## TiWMoCo (Imm2), +1% uniaxial strain along [010]
DFT (PBEsol) results
DOS within ~0.2 eV of E_F: 1.005 states/eV per atom
average electron speed at the Fermi level: 3.208 10⁵ m/s
spin polarisation near the Fermi level: 7.26 %
maximum atom-resolved spin moment: 0.948 μ_B
E_strain: 0.737 meV atom⁻¹
σ (uniaxial, tension positive): 2.097 GPa

## Ti4MoIr3 (I4/mmm), cell parameters taken from Hf4MoIr3
MS1 results
DOS within ~0.2 eV of E_F: 0.540 states/eV per atom

## FeIr3Ga2 (P4/mmm), +2% biaxial strain in the (110) plane, other dimensions held
DFT (PBEsol) results
DOS within ~0.2 eV of E_F: 0.514 states/eV per atom
spin polarisation near the Fermi level: -50.84 %
maximum atom-resolved spin moment: 3.071 μ_B
direction-averaged in-plane stress σ_ip (positive for tension): 10.18 GPa

## K2N2F (C2/m)
MS1 results
DOS within ~0.2 eV of E_F: 0.484 states/eV per atom

## WMoCr2C2 (Pm)
DFT-LDA results
DOS within ~0.2 eV of E_F: 0.705 states/eV per atom

## ordered HgSe0.25S0.75 (Cmmm), cell parameters taken from Pb4SeS3
DFT (PBEsol) results
DOS within ~0.2 eV of E_F: 0.646 states/eV per atom

## ordered Ba0.5Sr0.5Cd (R3m)
HSEsol results
DOS within ~0.2 eV of E_F: 0.690 states/eV per atom
average electron speed at the Fermi level: 4.070 10⁵ m/s

## ZrRhGa (P-62m)
OFR2 results
DOS within ~0.2 eV of E_F: 0.586 states/eV per atom